Simulation summary

amorphous InGaZnO4 with a low mass density of 5.24 g cm⁻³, Ga atom (bonded to 4 O; 3.78 Å from the defect) at interstitial H (charge +1; as a hydroxyl; nearest metals In at 2.6 Å, Zn at 2.7 Å, Zn at 2.7 Å, Zn at 2.7 Å and Ga at 3.3 Å) | LAK on r²SCAN geometries (remark: such values missed their lab check; a learned potential made the glass) | ⁷¹Ga NMR quadrupolar coupling parameter C_Q 13.7 MHz